Simulation summary

B3LYP-D4/C-PCM gives the aqueous cleavage of the Ge-O bond of GeH(SiH3)2-OH (a cluster model of SiGe) by HF (3 further explicit waters, etchant at 1 mol/L, associative path) (remark: this method missed its lab check) a free energy difference at 25 °C between the two points that fix the ωB97M-V barrier (upper minus lower) of 60.5 kJ mol⁻¹.